Compound & Symmetry & Case & Method & Result \\
\hline
MgVO2 & R-3m & - & hybrid DFT (HSE06) & largest atom-resolved magnetic moment 2.17 Bohr magnetons; Js 0.00 T; FM stabilisation energy against the most favourable competing order -271 meV per magnetic atom \\
Mo3Ir & Pm-3n & (111) slab & DFT (PBEsol) & E_vac − EF 4.37 eV \\
aragonite-type LaBO3 & - & - & r2SCAN+rVV10 & formation energy per atom -3.39 eV per atom \\
TiBi2 & Fddd & - & DFT (r2SCAN) & magnetization M 0.00 μ_B/atom \\